First-principles data

Calculations on titanium at the symmetric [-111] tilt boundary Σ7 (321) of fcc copper (1.05 solutes per nm² of boundary) with r2SCAN (remark: this method missed its lab check) yield an E_seg at the most stable site (reference: most stable site in bulk Cu, negative = bound) of -0.58 eV.